PBE0-D3(BJ)//ωB97X-D3(BJ) predicts that gaseous WBr⁻ (quintet, anion of: tungsten monobromide) (remark: a ground state's spin is unsure) has an electronic energy of the septet relative to the quintet of 0.00 eV.